formula  symmetry  theory  computed band gap [eV]  expt.
Mn₂SbBr  R-3m  hybrid DFT (HSE06)  1.11  -
NaBaLuF6  I-4  DFT (r2SCAN)  6.62  -
InZrSe₂  P-3m1  DFT (r2SCAN)  0.00  -
wurtzite CuI  P6₃mc  r2SCAN+rVV10  1.72  CuI (F-43m): band gap 2.95 eV (298 K)